FeB-type YNi, (101) face, no spin | DFT-r2SCAN | work function: 2.62 eV